r2SCAN predicts that RbNaAg4Au2S4 (C2/m) (remark: doubtful: the cell and its end members may not have kept one structure) has an energy of mixing from RbAg2AuS2 and NaAg2AuS2 in the C2/m structure of 5.851 meV/atom.